I4/mmm Pt2Si(100) on a P-4m2 InGaAs2(100) [zincblende (110)] substrate
functional: r2SCAN+rVV10
remark: this method failed a lab check: work of separation
work of separation: 1.66 J/m²

Fm-3m Au(111) on a Pnma GdAlO3(110) substrate, fit 2
functional: r2SCAN+rVV10
remark: this method failed a lab check: work of separation
work of separation: 0.832 J/m²

Fm-3m Co2MnGe(110) on an I-42d CuAlSe2(110) substrate
functional: r2SCAN+rVV10
remark: this method failed a lab check: work of separation
work of separation: 1.58 J/m²

Pm-3m NdCd(110) on a P2_13 FeSi(110) substrate
functional: r2SCAN+rVV10
remark: this method failed a lab check: work of separation
work of separation: 2.94 J/m²